| crystal | case | method | d(Ti–Cl) of the breaking bond [angstrom] | MBO(Ti–Cl) for the breaking bond | d(H–O) of the breaking bond [angstrom] | MBO(H–O) for the breaking bond | r(Ti–O) for the bond being formed [angstrom] | Ti–O Mayer bond order (forming bond) |
|---|---|---|---|---|---|---|---|---|
| transition state for conversion of Ti(CH3O)2Cl2 and CH3OH into Ti(CH3O)3Cl and HCl by homogeneous vapor-phase protonolysis | along the singlet reaction coordinate | ωB97X-D3(BJ) | 3.12 | 0.26 | 1.22 | 0.40 | 1.92 | 0.65 |